DFT results

Compound	Space group	Case	Functional	Remark	Result	experimental value
SiC	P63/mmc, no. 194	-	r2SCAN	doubtful: it includes the strain energy of another functional's geometry	ΔHf 0.5 eV per atom	SiC (phase not stated): formation enthalpy -65.3 kJ/mol (298 K, marked uncertain)
NbIrCoNi	Pmmm, no. 47	-	PBE	-	average volume per atom 13 Å3/atom	-
TiSiC2	P3m1	+2% biaxial strain in the (0001) plane	LDA	-	conduction-band effective mass 0.81 m0	-
RuCoIr	I4mm, no. 107	-	PET-OMat-S (machine-learned potential)	-	Hill-averaged shear modulus GH 170.2 GPa; isotropic Young's modulus in the Voigt–Reuss–Hill (VRH) scheme 415.1 GPa; single-crystal elastic constant C11 504.6 GPa; single-crystal elastic constant C12 63.74 GPa; single-crystal elastic constant C13 171.6 GPa; single-crystal elastic constant C33 396.6 GPa	-